| Formula | Space group | Functional | Result |
|---|---|---|---|
| monoclinic KAu(IO$_{3}$)$_{4}$ | C2 | r2SCAN meta-GGA | electron mass (along a) 2.8 m_e; electron mass (along b) 18 m_e; electron mass (normal to the ab plane) 19 m_e |
| cubic Er$_{6}$Cu$_{16}$Al$_{7}$ | Fm$\bar{3}$m | r2SCAN meta-GGA | elastic constant (C11) 187 GPa; elastic constant (C12) 66.0 GPa; elastic constant (C44) 63.3 GPa |
| MgZrInAl | Pmmm | r2SCAN meta-GGA | shear modulus 63.6 GPa; Young's modulus 153 GPa; Poisson ratio 0.20; density 5.39 g/cm³; hydrostatic bulk modulus 86.4 GPa; universal anisotropy index 0.06 |
| KCuRe2O8 | P-3 | r2SCAN meta-GGA | electrons per atom (filled shells, O 2p) 4.8; band centre from the valence band top (filled shells, O 2p) -5.04 eV |